Simulation summary

| Formula | System | Theory | Remark | log10(k/s⁻¹) for barrier crossing from an intermediate at 100 °C | log10(k/s⁻¹) for barrier crossing from an intermediate at 200 °C | log10(k/s⁻¹) for barrier crossing from an intermediate at 300 °C | log10(k/s⁻¹) for barrier crossing from an intermediate at 400 °C |
|---|---|---|---|---|---|---|---|
| α-cristobalite SiO2(101) with 4.9 single silanols per nm² | reaction Zr-O-H* + SiH3(NiPr2) → Zr-O-SiH3* + HNiPr2 (next cycle's ligand exchange; following O-H* + ZrCl4 → O-ZrCl3* + HCl and then O-ZrCl3* + H2O → O-ZrCl2(OH)* + HCl and then O-ZrCl2(OH)* + H2O → O-ZrCl(OH)2* + HCl and then O-ZrCl(OH)2* + H2O → O-Zr(OH)3* + HCl; the grafted Zr is bonded to one O and one OH of the surface), 1.63 nm² cell | transition-state theory on HSE06-D3(BJ)//r2SCAN+rVV10 | r2SCAN+rVV10 missed its lab check on barriers; a higher saddle may lie on the way; the products lie above the transition state | 7.7 | 8.5 | 9.0 | 9.4 |